First-principles data

[r2SCAN+U] Cr2(SO4)3 (chromic sulfate) (R-3), (0001) facet, CrO3-terminated, with 3 O beneath: outward shift δz of outer O atoms with respect to mid-slab = -0.18 Å, outward shift δz of outer Cr atoms with respect to mid-slab = -0.98 Å
[r2SCAN] GdCu2O4 (gadolinium copper oxide) (C2/c), (110) facet, terminated by half a layer of Cu, with GdO beneath: surface energy per unit area = 1.94 J m⁻²
[r2SCAN+U] BaMn(PO4)F2 (P21/c), (010) surface, ending in O over Ba: m_loc of the uppermost Mn sites = 3.31 μB
[HSE06] sillimanite (Al2SiO5) (Pnma), substitutional nitrogen on the oxygen site, site 8d at 0.22 0.01 0.87 (remark: further charges may be stable): acceptor ionization energy (-/0) = 2.98 eV, (-/0) defect level below the bottom of the conduction band = 4.09 eV